Calculated properties

With HSE06+BSE, we obtain for tetragonal Ca1 Ge1 N4 Si1 Zn1 in I-4 (under biaxial strain of -1% in the (001) plane) a 589 nm refractive index with excitonic contributions included of 2.335.